DFT results

r2SCAN meta-GGA gives orthorhombic Ni2CaO4 [Cmcm] a calculated density of 5.35 g/cm^3, a decomposition energy (negative if stable) of 48 meV/atom, an E_coh per atom of 4.93 eV per atom and a N(E_F) of 0.18 per eV per atom. r2SCAN+rVV10 predicts that monoclinic PtNb2Te6 [C2/m] has a calculated density of 7.94 g/cm^3, a decomposition energy (negative if stable) of 28 meV/atom, an E_coh per atom of 4.33 eV per atom and a N(E_F) of 0.45 per eV per atom. r2SCAN meta-GGA gives orthorhombic CdCaO2 [Pnma] a calculated density of 5.61 g/cm^3, a decomposition energy (negative if stable) of 99 meV/atom and an E_coh per atom of 4.36 eV per atom. r2SCAN+rVV10 predicts that tetragonal PbCaSe2 [P4/mmm] has a calculated density of 6.09 g/cm^3, a decomposition energy (negative if stable) of 16 meV/atom and an E_coh per atom of 4.17 eV per atom. r2SCAN meta-GGA predicts that orthorhombic AlCo3Mn2 [Cmmm] has a calculated density of 7.62 g/cm^3, a decomposition energy (negative if stable) of 36 meV/atom, an E_coh per atom of 4.31 eV per atom and a N(E_F) of 0.37 per eV per atom. r2SCAN+rVV10 gives Na2C2O4 [P21/c] a calculated density of 2.45 g/cm^3, a decomposition energy (negative if stable) of 23 meV/atom and an E_coh per atom of 5.31 eV per atom. r2SCAN+rVV10 predicts that Cd2SbI [Pna21] has a calculated density of 5.30 g/cm^3, a decomposition energy (negative if stable) of 46 meV/atom and an E_coh per atom of 1.98 eV per atom. r2SCAN meta-GGA predicts that cubic CoZn12Cd3Se16 [I-43m] has a calculated density of 5.35 g/cm^3, a decomposition energy (negative if stable) of 13 meV/atom and an E_coh per atom of 2.85 eV per atom.